Calculations on LaScO3 with the perovskite structure ((111) film at +2% biaxial strain, space group P21/c) with DD-PBE0 on r2SCAN+rVV10 geometries (remark: not checked against measurements) yield a calculated band-gap energy of 6.05 eV. Calculations on the reaction H2S(g) → SH* + H* (dissociative adsorption; SH goes to the In atom and H to the P atom) at two top atoms that surface each other across a trough (bare In and bare P) on clean (110) surface of InP (1.47 nm² cell) with rev-vdW-DF2//r2SCAN+rVV10 (remark: not checked against measurements) yield an energy change on reactant adsorption (adsorbed minus separated) of -0.81 eV and an E(product) − E(separated reactants) of -0.85 eV. With PBE0-D3(BJ)//ωB97X-D3(BJ), we obtain for the gas-phase dissociative ionization e⁻ + TeH(NCO) → TeH + NCO⁺ + 2 e⁻ (remark: not checked against measurements) a thermochemical reaction threshold ΔE(0 K) of 14.15 eV. With ωB97M-V//ωB97X-D3(BJ), we obtain for gaseous CH2NHMe (name: methylaminomethyl radical) a ΔE_relax (cation, neutral geometry → cation geometry) of -0.89 eV. Calculations on the gas-phase dissociative electron attachment e⁻ + PH2(NMe2) → PH2⁻ + NMe2 with PBE0-D3(BJ)//ωB97X-D3(BJ) (remark: not checked against measurements) yield a thermochemical reaction threshold ΔE(0 K) of 1.52 eV. With transition-state theory on RPBE//r2SCAN+rVV10, we obtain for the reaction O-H* + WF6 → O-WF5* + HF (first ligand exchange) on hydroxylated α-cristobalite SiO2(101) with 4.9 single silanols per nm² (1.63 nm² cell) (remark: r2SCAN+rVV10 missed its lab check on barriers) a decadic logarithm of the rate per available site in 1/s, from the gas phase over the barrier, at 1 Torr and 100 °C of -20.6, a decadic logarithm of the rate per available site in 1/s, from the gas phase over the barrier, at 1 Torr and 200 °C of -16.3, a decadic logarithm of the rate per available site in 1/s, from the gas phase over the barrier, at 1 Torr and 300 °C of -13.5 and a decadic logarithm of the rate per available site in 1/s, from the gas phase over the barrier, at 1 Torr and 400 °C of -11.4. With r2SCAN ΔSCF, we obtain for Se_Si-O_i in diamond cubic Si (Fd-3m, No. 227) (charge +2, atom: Se with 4 Si at 2.43 to 2.53 Å and 1 O at 2.92 Å, part of the defect) (remark: such values missed their lab check, which had only other elements; one k-point can split like atoms by about 0.3 eV; less sure, as charge may have moved towards the hole) a Se 3d core-level shift with respect to Se_Si in the 0 charge state of 1.26 eV and a final-state component of the Se 3d CLS (vs. Se_Si with q = 0) of 0.16 eV. With optB88-vdW//rev-vdW-DF2, we obtain for the reaction (Cp)* → CHCHCHCHCH* on Rh(111) precovered with 3.0 I per nm² (1.01 nm² cell) (remark: the same calculation in rev-vdW-DF2 missed its lab check on clean surfaces' barriers) an activation barrier relative to the adsorbed reactant of 1.32 eV, a reverse activation barrier from the adsorbed product of 0.74 eV and a change in transition-state energy from the clean surface, with both energies relative to the gas of 0.23 eV. Calculations on gaseous Ta(SiH3)Cl4 with PBE0-D3(BJ) yield a R(Ta-Si), central atom-ligand of 2.635 Å, a d_min(Ta-Cl), central atom to ligand of 2.257 Å, a largest Ta-Cl separation between central Ta and a ligand Cl of 2.295 Å, an intrinsic atomic orbital partial charge on the central tantalum of 1.14 e and a QTAIM atomic charge q(Ta) at the central atom of 2.15 e. Calculations on the Li_i defect in c-BAs (charge +1, no free-carrier scattering, 1e20 defects/cm³) with HSE06 (partly with r2SCAN force constants) + T-matrix and Boltzmann transport (remark: the same calculation in r2SCAN missed its lab check on dopants that give free carriers) yield a defect contribution to the mean phonon scattering rate at 1.5 THz of 0.028 ns⁻¹, a defect contribution to the mean phonon scattering rate at 2 THz of 0.096 ns⁻¹, a defect contribution to the mean phonon scattering rate at 3 THz of 0.65 ns⁻¹, a defect contribution to the mean phonon scattering rate at 4 THz of 4.2 ns⁻¹, a defect contribution to the mean phonon scattering rate at 6 THz of 32 ns⁻¹ and a defect contribution to the mean phonon scattering rate at 8 THz of 32 ns⁻¹. With PBE0-D3(BJ)//ωB97X-D3(BJ), we obtain for gaseous SiH3SiH (name: silylsilylene) a vertical IP of 8.69 eV and an adiabatic ionization energy (AIE) of 8.14 eV. With r2SCAN+rVV10//rev-vdW-DF2, we obtain for the reaction RuO4(g) + 4 CH3CH2OH(g) → Ru(s) + 4 CH3CHO(g) + 4 H2O(g) (remark: this method missed its lab check, putting depositions too far uphill) a reaction energy (electronic) of -3.07 eV, a reaction free energy ΔG(T = 200 °C, p_i = 1 bar for each gas) of -5.75 eV, a reaction free energy ΔG(T = 300 °C, p_i = 1 bar for each gas) of -6.23 eV and a reaction free energy ΔG(T = 400 °C, p_i = 1 bar for each gas) of -6.72 eV. With HSE06, we obtain for the P_O defect in beta-Ga2O3 (charge 0, spin 1/2, on the O site with 3 Ga at a mean 1.91 Å, about Cs symmetry, nucleus: Ga with 5 O at 1.95 to 2.18 Å and 1 P at 2.27 Å, 2.27 Å from the atom with the most spin, mean of 2 alike) (remark: this charge is never the stable one) a C_Q(⁶⁹Ga) of -31.1 MHz, a quadrupolar asymmetry parameter η_Q of 0.24, an atomic spin population (Voronoi partitioning) of 0.017 electrons, a PAW-sphere s spin population of the atom of 0.002 electrons, a local p-channel spin population (PAW-sphere projection) of 0.004 electrons and a d-orbital spin population in the atom's PAW sphere of 0.004 electrons. Calculations on a Ga atom (neighbours O at 1.79, 1.85, 1.86 and 1.88 Å; nearest metal Ga at 2.99 Å; 2.33 Å from the defect) at interstitial H (charge +1; as a hydroxyl; nearest metals Ga at 2.3 Å, Zn at 2.6 Å, Zn at 2.7 Å, Ga at 2.9 Å and In at 3.1 Å) in a-InGaZnO4 at a low density of 5.53 g/cm³ with LAK on r2SCAN geometries (remark: such values missed their lab check; a learned potential made the glass) yield a nuclear quadrupole coupling constant C_Q of ⁷¹Ga of -18.5 MHz and a η_Q of 0.44. Calculations on the etch step *MoI + *I → MoI2(g) (the Mo is an adatom, and takes I from the terrace) on Mo(110) with its terrace covered by 3.6 I per nm² (1.12 nm² cell) with r2SCAN+rVV10 (remark: other bonds change too; the open-shell product is less sure) yield a zero-point correction to the reaction energy to the separated products of -0.04 eV. With r2SCAN+rVV10, we obtain for hydroxylated anatase TiO2(001), with 4.7 terminal OH per nm², after replacing 3.1 OH per nm² by F (1.28 nm² cell) (remark: a rebuilt layer, which a real surface needn't reach; from a provisional projection) a mean F-Ti ICOHP for added fluorine bonded to 1 Ti of -5.98 eV and a mean BO(F–Ti) by ICOBI, added F bonded to 1 Ti of 0.86. With transition-state theory on rev-vdW-DF2//r2SCAN+rVV10, we obtain for the reaction BCl3(g) + H* → BCl2* + HCl(g) (exchange with a surface group; the two bonds swap partners) at a surface Ge atom next to Si on H-passivated Si(001)-(2×1) (2.36 nm² cell) (remark: not checked against measurements) a decadic logarithm of the rate per available site in 1/s, from the gas phase over the barrier, at 1 Torr and 400 °C of -5.7, a decadic logarithm of the rate per available site in 1/s, from the gas phase over the barrier, at 1 Torr and 600 °C of -3.8, a decadic logarithm of the rate per available site in 1/s, from the gas phase over the barrier, at 1 Torr and 800 °C of -2.6, a decadic logarithm of the rate per available site in 1/s, from the gas phase over the barrier, at 1 Torr and 1000 °C of -1.7, a log₁₀ of the first-order rate constant for reaction from the adsorbed state, in s⁻¹, at 400 °C of 3.1 and a log₁₀ of the first-order rate constant for reaction from the adsorbed state, in s⁻¹, at 600 °C of 5.3. With HISS, we obtain for Sc_Ga-V_Ga in hexagonal GaN (net spin 3 μB at charge 0 and 2 μB at charge -1) (remark: the spin is unsure; such values missed their lab check) a vertical optical emission energy, conduction band to defect, charge 0 before capture of 1.56 eV, a vertical photoionization energy for electron emission from charge state -1 of 3.02 eV, a vertical PL energy, valence band hole captured by the defect at q = -1 of 1.03 eV and a vertical optical ionization energy, hole to the valence band, initial charge state 0 of 2.50 eV. Calculations on the reaction Al* + F* + SiBr4(g) → AlBr* + SiFBr3(g) at the added Al atom (originally bonded to 5 F) on α-AlF3 (01-12) surface with one additional AlF3 unit on it (1.92 nm² cell) with RPBE//r2SCAN+rVV10 (remark: not checked against measurements) yield a reaction energy of the ligand uptake step of -0.12 eV. With r2SCAN+rVV10, we obtain for Bi-doped rutile TiO2 with 2 Bi replacing Ti and 1 O vacancy per 8 formula units (lowest arrangement found, stress-free, space group Cm, the ideal rutile cell's axes a ≤ b) (remark: not checked against measurements; the cell is polar, so this may be a frozen ferroelectric's response; undoped rutile TiO2 comes out much too soft; includes local shifts around the defects) a formal-charge ionic polarization of 17.1 μC cm⁻². With PBE0-D3(BJ), we obtain for the gas-phase reaction AlHCl2 → AlCl2 + H (remark: not checked against measurements) a DH_298 (bond dissociation enthalpy) of 331.1 kJ mol⁻¹ and a reaction entropy ΔS_r (298 K, 1 bar) of 116 J/(mol K). With B3LYP-D4/C-PCM with no outer waters, we obtain for [Ru(NCS)(H2O)5]²⁺(aq) (octahedral, doublet, ligand bound by 1 N; ligand, in any protonation state: thiocyanate) a r(Ru–N_lig) of 1.925 Å, a minimum Ru–O(H2O) bond distance of 2.052 Å and a max. ruthenium–water bond length r(Ru–O_w) of 2.097 Å. With B2GP-PLYP-D3(BJ)//ωB97X-D3(BJ), we obtain for the gas-phase dissociative ionization e⁻ + n-C5H12 → nPr⁺ (rearranged) + C2H5 + 2 e⁻ (parent molecule: pentane) (remark: this method's mean absolute error is over its lab check's limit) a thermochemical reaction threshold ΔE(0 K) of 10.79 eV. Calculations on the splitting of surface-bound SiH2I into surface-bound SiH2 and one iodine adatom on the molybdenum/silicon-terminated (110) face of tetragonal MoSi2 with RPBE//rev-vdW-DF2 (remark: not checked against measurements) yield a ΔE_rxn (species adsorbed separately) of -0.37 eV. With RPBE//rev-vdW-DF2, we obtain for the conversion of adsorbed MoO2Br2 and adsorbed SiI3 into adsorbed MoO2Br and adsorbed SiBrI3 on Si-terminated Mo3Si(110) (remark: a much lower path may exist; only an estimate, as no saddle converged) a reaction barrier referenced to the separately adsorbed reactants of 0.84 eV. With DD-r2SCAN, we obtain for Ge_Al-O_N in wurtzite AlN (in its lowest form at each charge) (remark: the pair may not be bound; not checked against measurements) a V_rel (q = +2, E_F = VBM) of 0.7 Å3, a charge-state +2 relaxation volume, Fermi level pinned to the conduction band edge of 14.7 Å3, a formation energy shift per percent of tensile biaxial (001) strain, q = +2, at E_F = E_V of 196 meV/% and a strain sensitivity of the charged-state formation energy at the VBM, q = +2, uniaxial tensile stress along [100], signed per unit tensile strain of 70 meV/%. With optB88-vdW//rev-vdW-DF2, we obtain for the reaction AlH(EtCp)* → AlH* + (EtCp)* on Al/Ni-terminated NiAl(110) (remark: this method puts whole depositions too far uphill) a ΔE_rxn (species adsorbed separately) of 0.52 eV. Calculations on a neutral C atom on Si's site in otherwise bare Si(001)-2×1 surface with a full top layer of Ge atoms (2.36 nm² cell) with rev-vdW-DF2//r2SCAN+rVV10 (remark: r2SCAN+rVV10 missed its lab check) yield an energy of the atom in the second layer relative to the ninth layer of -0.11 eV, an E_seg(9→3), inter-row site, negative = favourable of 0.13 eV, a ΔE(9→3) under a dimer row, negative when favorable of -0.60 eV, an E_seg, 9th → 4th layer, between dimer rows (negative if favorable) of 0.10 eV, an energy change on moving the atom from the ninth to the fourth layer, beneath a dimer row of -0.51 eV and a ΔE_seg (L9 → L6), <0 favourable of -0.06 eV. Calculations on a C atom (in C8H11O2Si; bonded to H and 2 C; one of 5 alike) of the adsorbed product of the step O-H* + SiPh(OMe)3 → O-SiPh(OMe)2* + MeOH on hydroxyl-covered (0001) face of alpha-Al2O3 bearing 15.3 bridged OH groups per square nanometre (coverage 0.73 per nm²) with r2SCAN ΔSCF on r2SCAN+rVV10 geometries (remark: not checked against measurements; the product may have lower forms) yield a core-level C 1s binding-energy shift (relative to C bonded to H and 2 C in gaseous SiPh(OMe)3, 1.39 and 1.40 Å from its heavy neighbours) of -0.72 eV, an initial-state part of the C 1s shift (relative to C bonded to H and 2 C in gaseous SiPh(OMe)3, 1.39 and 1.40 Å from its heavy neighbours) of 0.05 eV and a final-state (screening) part of the C 1s shift (relative to C bonded to H and 2 C in gaseous SiPh(OMe)3, 1.39 and 1.40 Å from its heavy neighbours) of -0.77 eV. Calculations on an antiparallel bilayer of Bi2Se3 on InSe in AbbA BaCbA stacking (sites lettered from the bottom, anions in capitals, strained to a common lattice) with LDA (remark: not checked against measurements) yield an interlayer spacing d (between the facing atomic planes) of 2.834 Å, a potential step (top vacuum minus bottom vacuum) of 5.2 mV, an interlayer shear mode (SM) frequency for rigid layers of 10.7 cm-1 and a rigid-layer breathing mode frequency of 24.2 cm-1. With transition-state theory on r2SCAN+rVV10, we obtain for the reaction O-H* + MoCl5 → O-MoCl4* + HCl at a full inhibitor layer of acetic acid (bound by AcOH + OH* → C2H3O2* + H2O; 6.7 per nm²), less one molecule per cell, on OH-terminated amorphous HfO2 (6.7 OH nm⁻²) (1.19 nm² cell, gas at 10 Pa) (remark: not checked against measurements; a surface atom is drawn up, over an unknown barrier; from a constrained structure, not a true saddle; one patch of a glass that a learned potential made; with estimated vibrations) an E_a(from adsorbed state, 400 °C) in the Arrhenius rate law of 2.93 eV, a lg(A/s⁻¹) for the forward reaction of the adsorbed reactant, T = 400 °C of 13.2, a log10 k_fwd (k_fwd in s⁻¹, adsorbed reactant) at 400 °C of -8.8 and a base-10 logarithm of the reactive sticking coefficient, 400 °C of -17.2. With r2SCAN, we obtain for the C_In defect in zinc blende InAs (F-43m, No. 216) (charge +1) a distance between C and its 4 nearest As neighbours of 2.12 Å.